MoO⁺ + Br + 2e⁻ channel in electron ionization of gaseous MoOBr by B2GP-PLYP-D3(BJ)//ωB97X-D3(BJ) (remark: not checked against measurements; a ground state's spin is unsure) => thermochemical threshold energy at 0 K 11.60 eV
gas-phase DEA reaction SbCl2(SH) + e⁻ → SbCl(SH)⁻ + Cl by B2GP-PLYP-D3(BJ)//ωB97X-D3(BJ) (remark: not checked against measurements) => thermochemical threshold energy at 0 K 1.46 eV
gas-phase DEA reaction HOCH2CH2OH + e⁻ → HOCH2CH2O⁻ + H, parent molecule: ethylene glycol by B2GP-PLYP-D3(BJ)//ωB97X-D3(BJ) (remark: not checked against measurements) => thermochemical threshold energy at 0 K 2.15 eV
gas-phase dissociative electron attachment e⁻ + SiMe(SiH3) → Si(SiH3) + CH3⁻ by r2SCAN-D4//ωB97X-D3(BJ) (remark: not checked against measurements) => thermochemical threshold energy at 0 K 2.95 eV
gas-phase DEA reaction GeCl(OH)2 + e⁻ → Ge(OH)2⁻ + Cl by B2GP-PLYP-D3(BJ)//ωB97X-D3(BJ) (remark: not checked against measurements) => thermochemical threshold energy at 0 K 1.77 eV
gas-phase ion-pair formation e⁻ + AlMe3(NCMe) → AlMe2(NCMe)⁺ + CH3⁻ + e⁻, NCMe: acetonitrile by ωB97M-V//ωB97X-D3(BJ) (remark: not checked against measurements) => thermochemical threshold energy at 0 K 8.11 eV
the gas-phase dissociative ionization e⁻ + SiH3(iPr) → SiH3 + iPr⁺ + 2 e⁻ by CCSD(T)//ωB97X-D3(BJ) (remark: not checked against measurements) => thermochemical threshold energy at 0 K 10.85 eV
the gas-phase dissociative electron attachment e⁻ + TeMe(SMe) → TeMe + SMe⁻ by B2GP-PLYP-D3(BJ)//ωB97X-D3(BJ) (remark: not checked against measurements) => thermochemical threshold energy at 0 K 0.39 eV